[ωB97X-D3(BJ)] vapor-phase abstraction reaction of SiH3CH3 with bromine atoms producing SiH2CH3 and HBr: distance between the newly bonded Br and H atoms in the second product = 1.42 Å, Mayer bond order of the second product's new bromine–hydrogen bond = 0.99, Br Hirshfeld charge (product 2) = -0.10 e